Calculations on CdAlGaSe4 (C2) with HSE06 hybrid DFT (remark: doubtful: it includes the strain energy of another functional's geometry) yield an energy of mixing from CdGa2Se4 and CdAl2Se4 in the I-4 structure of 0.365 meV/atom.